With TASK, we obtain for near-interfacial C-site Si in the SiO<sub>2</sub>/4H-SiC(11-20) system (2.0 Å into the 4H-SiC from interface 2, at a site bonded to 4 Si) (remark: one site in one model; includes a wider rearrangement of the stack; not converged with the cell's size; its depth differs with its charge; the same calculation in HSE06 missed its lab check) an effective U for charge state +1 of -0.60 eV.

With DD-PBE0, we obtain for the N_O defect in amorphous InGaZnO<sub>4</sub> with a low mass density of 4.75 g cm⁻³ (at an O site originally bonded to Ga at 1.82 Å, In at 2.15 Å, In at 2.16 Å) (remark: a learned potential made the glass; not checked against measurements, and a related check on crystals missed; a single hole may be bound too weakly; one site in one model) an effective U parameter (correlation energy) of 1.32 eV.

With DFT (r2SCAN), we obtain for an O vacancy near the interface of SiO2 on Si(001) (model 3) (5.6 Å into the amorphous SiO2 from interface 1, at a site bonded to 2 Si) (remark: one site in one model; not converged with the cell's size; the same calculation in HSE06 missed its lab check) an effective U for charge state +1 of -1.71 eV.

Calculations on interstitial oxygen in amorphous indium gallium oxide (In:Ga = 1:2) (at a site where it rests at charge 0 as a peroxide ion, with O bonded to Ga at 1.93 Å, In at 2.58 Å, and O bonded to In at 2.09 Å, In at 2.22 Å) with DFT (r2SCAN) (remark: a learned potential made the glass; not checked against measurements, and a related check on crystals missed; a single hole may be bound too weakly; one site in one model) yield an effective U parameter (correlation energy) of -0.47 eV.

With TASK, we obtain for a Ge vacancy near the interface of SiO2 on relaxed Si0.75Ge0.25(001) (7.9 Å into the Si0.75Ge0.25 from interface 1, at a site bonded to 1 Ge + 3 Si) (remark: one site in one model; the same calculation in HSE06 missed its lab check) an effective U for charge state +1 of 0.48 eV and an effective U for charge state 0 of 0.32 eV.

With HSE06 (relaxed in HSE06), we obtain for nitrogen substituting for oxygen in amorphous indium gallium oxide with In:Ga = 3:1 (at an O site originally bonded to Ga at 1.84 Å, Ga at 1.88 Å, In at 2.18 Å) (remark: a learned potential made the glass; not checked against measurements, and a related check on crystals missed; one site in one model) an effective U parameter (correlation energy) of -0.30 eV.